Simulation summary

Task: estimate the r2SCAN+rVV10 on rescaled r2SCAN geometries result for Ar_i diffusion in cubic Mo3Al in Pm-3n, No. 223 (remark: not checked against measurements).
Answer: migration barrier for diffusion in three dimensions (without zero-point energy) 0.38 eV and migration barrier for diffusion in three dimensions (with zero-point energy from r2SCAN) 0.37 eV

Task: estimate the r2SCAN+rVV10 on rescaled r2SCAN geometries result for C_i diffusion in hexagonal MoP (molybdenum monophosphide) in P-6m2, No. 187 (remark: not checked against measurements).
Answer: migration barrier for diffusion in three dimensions (without zero-point energy) 1.84 eV and migration barrier for diffusion in three dimensions (with zero-point energy from r2SCAN) 1.83 eV

Task: estimate the r2SCAN+rVV10 on rescaled r2SCAN geometries result for N migration by the interstitial mechanism in Ta2C in P-3m1 (remark: not checked against measurements).
Answer: migration barrier for diffusion in three dimensions (without zero-point energy) 4.03 eV and migration barrier for diffusion in three dimensions (with zero-point energy from r2SCAN) 4.01 eV

Q: What does DFT-r2SCAN give for Cl migration by the interstitial mechanism in V2AlC in P63/mmc (remark: not checked against measurements)?
A: The migration barrier for diffusion in three dimensions (without zero-point energy) is 4.77 eV and the migration barrier for diffusion in three dimensions (with zero-point energy) is 4.77 eV.

Task: estimate the DFT-r2SCAN result for N_i diffusion in cubic Ag (metallic silver) in Fm-3m, No. 225 (remark: this method missed its lab check on diffusivities).
Answer: migration barrier for diffusion in three dimensions (without zero-point energy) 0.64 eV and migration barrier for diffusion in three dimensions (with zero-point energy) 0.63 eV

Task: estimate the r2SCAN+rVV10 on rescaled r2SCAN geometries result for C_i diffusion in hexagonal NbN (niobium(III) nitride) in P-6m2, No. 187 (resting state: C_N + kicked-out N) (remark: not checked against measurements).
Answer: migration barrier for diffusion in three dimensions (without zero-point energy) 2.86 eV and migration barrier for diffusion in three dimensions (with zero-point energy from r2SCAN) 2.82 eV

Task: estimate the DFT-r2SCAN result for P_i diffusion in trigonal Ta2N (tantalum heminitride) in P-31m, No. 162 (resting state: P_N + kicked-out N) (remark: not checked against measurements; the lowest interstitial has a host atom off its site, which may take a high barrier to reach; in the undisturbed crystal it would dissolve less, bind to vacancies more strongly and perhaps move faster; reaching this path from the most stable site may cost more).
Answer: migration barrier for diffusion in three dimensions (without zero-point energy) 3.29 eV and migration barrier for diffusion in three dimensions (with zero-point energy) 3.28 eV

Task: estimate the RPBE on rescaled r2SCAN geometries result for S_i diffusion in cubic Mo3Si (trimolybdenum silicide) in Pm-3n, No. 223 (remark: not checked against measurements).
Answer: migration barrier for diffusion in three dimensions (without zero-point energy) 0.36 eV and migration barrier for diffusion in three dimensions (with zero-point energy from r2SCAN) 0.34 eV

Task: estimate the DFT-r2SCAN result for O migration by the interstitial mechanism in ZrN in Fm-3m (remark: not checked against measurements).
Answer: migration barrier for diffusion in three dimensions (without zero-point energy) 2.37 eV and migration barrier for diffusion in three dimensions (with zero-point energy) 2.33 eV

Q: What does DFT-r2SCAN give for Ar_i diffusion in tetragonal TiAl3 (titanium trialuminide) in I4/mmm, No. 139 (resting state: Ar_Al + kicked-out Al) (remark: not checked against measurements; the lowest interstitial has a host atom off its site, which may take a high barrier to reach; in the undisturbed crystal it would dissolve less, bind to vacancies much more strongly and perhaps move faster; reaching this path from the most stable site may cost more)?
A: The migration barrier for diffusion in three dimensions (without zero-point energy) is 1.91 eV and the migration barrier for diffusion in three dimensions (with zero-point energy) is 1.91 eV.

Task: estimate the r2SCAN+rVV10 on rescaled r2SCAN geometries result for Ar migration by the interstitial mechanism in OsAl in Pm-3m (remark: not checked against measurements; the small cell strains the interstitial, raising its energy; the small cell strains the saddle, raising its energy).
Answer: migration barrier for diffusion in three dimensions (without zero-point energy) 0.46 eV and migration barrier for diffusion in three dimensions (with zero-point energy from r2SCAN) 0.45 eV

Task: estimate the DFT-r2SCAN result for I_i diffusion in tetragonal Ti2N (dititanium nitride) in P4_2/mnm, No. 136 (remark: not checked against measurements; the lowest interstitial has a host atom off its site, which may take a high barrier to reach; in the undisturbed crystal it would dissolve less, bind to vacancies more strongly and perhaps move faster; the small cell strains the interstitial, raising its energy; the small cell strains the saddle, raising its energy; reaching this path from the most stable site may cost more).
Answer: migration barrier for diffusion in three dimensions (without zero-point energy) 2.10 eV and migration barrier for diffusion in three dimensions (with zero-point energy) 2.09 eV